Calculated properties

## (101) face of alpha-cristobalite SiO2 carrying 4.9 hydroxyls per square nanometre as single silanols, C atom (in C9H21O3Ti; bonded to 3 H and C; one of 6 alike) of the adsorbed product of the step O-SiMe3* + Ti(OiPr)4 → O-Ti(OiPr)3* + SiMe3(OiPr) (earlier: SiMe3(NMe2) binds at O-H and loses NMe2 as HNMe2), surface concentration Γ = 0.61 nm⁻²
HSE06 ΔSCF on r2SCAN+rVV10 geometries results
remark: not checked against measurements; the product may have lower forms
core-level C 1s binding-energy shift (relative to C bonded to 3 H and C in gaseous Ti(OiPr)4): 0.09 eV

## bare monoclinic HfO2(-111), C atom (in C2H6N; bonded to 3 H and N; one of 4 alike) of the adsorbed product of the step Hf(NMe2)3* → Hf(NMe2)2* + NMe2* (earlier: Hf(NMe2)4 dissociates at its bond to NMe2), coverage 0.76 per nm²
PBEsol ΔSCF on r2SCAN+rVV10 geometries results
remark: not checked against measurements; the product may have lower forms
core-level shift of C 1s, referenced to C bonded to 3 H and N in isolated Hf(NMe2)4, mean of 8 such atoms: -0.72 eV

## bare β-Si3N4(10-10), C atom (bonded to O, and to 2 N of the surface) of intact adsorbed CO, coverage 0.76 per nm²
HSE06 ΔSCF on r2SCAN+rVV10 geometries results
remark: not checked against measurements; a bond of the surface opens; less sure, as electrons probably drifted into a level that the hole pulls down
ΔBE(C 1s) vs. C bonded to O in CO(g): -2.34 eV

## ZnO(10-10) (wurtzite), hydroxylated, with 3.0 terminal OH/nm², 3.0 bridging OH/nm² and 3.0 H2O/nm², C atom (in C9H24HfN3; bonded to 3 H and N; 2.5 Å above the adsorbate-free surface's top heavy atom) of the adsorbed product of the step O-H* + Hf(NEtMe)4 → O-Hf(NEtMe)3* + HNEtMe, surface concentration Γ = 0.75 nm⁻²
HSE06 ΔSCF on r2SCAN+rVV10 geometries results
remark: not checked against measurements; the product may have lower forms
carbon 1s core-electron binding-energy shift relative to C bonded to 3 H and N in gaseous Hf(NEtMe)4, averaged over 4 such atoms: -0.56 eV

## Si(100)-(2×1):F with F–Si–Si–F dimers, C atom (bonded to 3 H and Al; one of 2 alike) of intact adsorbed AlMe2Cl, surface concentration Γ = 0.85 nm⁻²
HSE06 ΔSCF on r2SCAN+rVV10 geometries results
remark: not checked against measurements; at best metastable, as a reacted form is lower
C 1s photoelectron binding-energy shift ΔEb, taking C bonded to 3 H and Al in gaseous AlCl(CH3)2 as zero: -0.83 eV

## SiO2/4H-SiC (polar faces), C atom (bonded to 1 H at 1.10 Å and 3 Si at 1.86 to 1.87 Å; bonded to the added H; 1.0 Å into the 4H-SiC from the interface at the Si face (0001) of 4H-SiC) at a Si vacancy with added 3 H (charge 0; spin moment 1 μB; 3.1 Å into the 4H-SiC from the interface at the Si face (0001) of 4H-SiC) in a stack
r2SCAN ΔSCF on HSE06 geometries results
remark: atoms' shifts narrowly missed their lab check; one small model of the interface; the mean of any spin-split line
C 1s CLS vs. the mean BE inside defect-free 4H-SiC: 0.42 eV

## bare monoclinic ZrO2(-111), C atom (bonded to H and 2 C, and to Zr of the surface; one of 3 alike) of intact adsorbed MgCp2, coverage 0.75 per nm²
PBEsol ΔSCF on r2SCAN+rVV10 geometries results
remark: not checked against measurements; partly dissociated, with a bond stretched by over 18%
C 1s binding energy shift relative to C bonded to H, 2 C and Mg in gas-phase MgCp2: -1.02 eV

## clean Ru(0001), C atom (in C6H5S; bonded to H and 2 C) of reacted PhSH (split into C6H5S (on Ru) and H (on Ru)), surface concentration Γ = 0.99 nm⁻²
RPBE ΔSCF on r2SCAN+rVV10 geometries results
remark: not checked against measurements; other products may be lower
core-level C 1s binding-energy shift (relative to C bonded to H and 2 C in gaseous PhSH, C-C 1.39 to 1.40 Å, after adding the adsorbate-free surface's work function): -0.80 eV